Calculated properties

| compound | space group | case | theory | remark | substitution energy [eV] |
|---|---|---|---|---|---|
| CuSb$_3$Ti$_5$ | P6$_3$/mcm, #193 | $\mathrm{Ge_{Sb}}$ defect, 1/12 substitution | SevenNet-l3i5 (machine-learned potential) | - | -0.21 |
| AlAs$_3$In$_2$ | Cm, #8 | $\mathrm{Hg_{Al}}$ defect, 1/5 substitution | LDA | doubtful: it includes the strain energy of another functional's geometry | 1.64 |
| SeV | Cmcm, #63 | $\mathrm{Mg_{V}}$ defect, 1/16 substitution | r2SCAN | - | -0.62 |
| HfTaNb | P3m1 | V substituting for Nb, 1 in 9 | HSE06 | - | 0.31 |
| AgCu$_2$S$_4$Ti | I$\bar{4}$2m, #121 | $\mathrm{Sb_{S}}$ defect, 1/16 substitution | PET-OMat-S (machine-learned potential) | - | 1.50 |
| AgSiSr | I$\bar{4}$m2, #119 | $\mathrm{Zn_{Ag}}$ defect, 1/10 substitution | r²SCAN+SOC | doubtful: it includes the strain energy of another functional's geometry | -0.24 |
| Sr6PdNi | P-31c | Li substituting for Pd, 1 in 4 | PBEsol | doubtful | 1.83 |
| Ge$_2$Ir | Fm$\bar{3}$m, #225 | $\mathrm{Si_{Ge}}$ defect, 1/16 substitution | HSE06 | - | -0.35 |
| Cu$_4$MnPd | F$\bar{4}$3m, #216 | $\mathrm{Mg_{Mn}}$ defect, 1/4 substitution | LDA | doubtful: it includes the strain energy of another functional's geometry | -1.73 |
| 2H-S$_2$W | P6$_3$/mmc, #194 | $\mathrm{Ir_{W}}$ defect, 1/8 substitution | LDA | doubtful: it includes the strain energy of another functional's geometry | 4.09 |
| NaO$_2$Rb$_5$Te | P4/mmm, #123 | $\mathrm{As_{Te}}$ defect, 1/4 substitution | HSE06 | - | 2.77 |
| BiRhS$_2$ | R$\bar{3}$m, #166 | $\mathrm{Se_{S}}$ defect, 1/14 substitution | SevenNet-0 (machine-learned potential) | - | -0.73 |
| Ga$_2$Mg$_5$ | C2/c, #15 | $\mathrm{Al_{Ga}}$ defect, 1/8 substitution | AM05 | doubtful: it includes the strain energy of another functional's geometry | 0.58 |
| AlFe$_2$Mn | I4/mmm, #139 | $\mathrm{Sn_{Al}}$ defect, 1/8 substitution | PBEsol | - | 1.48 |
| Hf$_2$Zr$_7$ | P$\bar{6}$2m, #189 | $\mathrm{Nb_{Hf}}$ defect, 1/6 substitution | optPBE-vdW | - | 0.36 |
| AlRu$_6$Zr$_5$ | C2/m, #12 | $\mathrm{Ta_{Zr}}$ defect (site 3 of 3), 1/10 substitution | vdW-DF3-opt2 | doubtful: it includes the strain energy of another functional's geometry | 0.35 |
| UReB3 | P63/mmc | Sr substituting for U, 1 in 6 | r2SCAN | - | 3.35 |
| Ag | Fm-3m | Al substituting for Ag, 1 in 27 | rVV10 | doubtful: it includes the strain energy of another functional's geometry | -0.12 |
| SrCaMnSe3 | Cmcm | Cl substituting for Se (6-fold site), 1 in 18 | PBEsol | not the ground state | 0.28 |
| AlGa$_5$P$_6$ | Pmm2, #25 | $\mathrm{N_{P}}$ defect (site 1 of 4), 1/12 substitution | r2SCAN | - | 0.32 |
| Mg$_3$O$_8$V$_2$ | Cmce, #64 | $\mathrm{Sb_{Mg}}$ defect (site 2 of 2), 1/6 substitution | r²SCAN+D3(BJ) | - | 6.27 |
| Cu3Au-type Pt$_3$Ti | - | $\mathrm{Co_{Pt}}$ defect, 1/24 substitution | HSE06 | doubtful: it includes the strain energy of another functional's geometry | 1.47 |
| CaIrPtSi$_2$ | Cmme, #67 | $\mathrm{Ag_{Ir}}$ defect, 1/6 substitution | PBEsol | doubtful | 1.86 |
| Pd3Se4 | R-3m | P substituting for Se (site 1 of 2), 1 in 16 | HSE06+D3(BJ) | - | 0.77 |
| Ca4PdAg | P4/mcc | Ni substituting for Pd, 1 in 4 | PET-OMat-S (machine-learned potential) | - | 1.39 |
| AgBa$_2$CoN | P4/mmm, #123 | $\mathrm{Cl_{N}}$ defect, 1/6 substitution | HSE06 | - | -1.24 |
| Mg$_4$RbSb$_3$ | R$\bar{3}$m, #166 | $\mathrm{In_{Mg}}$ defect (4-fold site), 1/16 substitution | MACE-MPA-0 (machine-learned potential) | - | 0.86 |
| L12 Pd$_3$Sn | Pm$\bar{3}$m, #221 | $\mathrm{Sb_{Pd}}$ defect, 1/24 substitution | PBEsol | - | 1.30 |
| La$_2$MoO$_6$ | I4$_1$/acd, #142 | $\mathrm{Se_{O}}$ defect (4-fold site), 1/24 substitution | PBEsol | - | 5.08 |
| AgLaO | P4/nmm, #129 | $\mathrm{Au_{Ag}}$ defect, 1/8 substitution | HSE06 | doubtful: it includes the strain energy of another functional's geometry | -0.70 |
| CHf$_4$N | Cmmm, #65 | $\mathrm{W_{Hf}}$ defect (next to 2 C and 1 N), 1/16 substitution | PET-OMat-S (machine-learned potential) | - | 0.76 |
| Ag$_3$PSe$_4$ | Pmn2$_1$, #31 | $\mathrm{Sb_{Se}}$ defect (site 1 of 3), 1/16 substitution | PBEsol | - | 0.98 |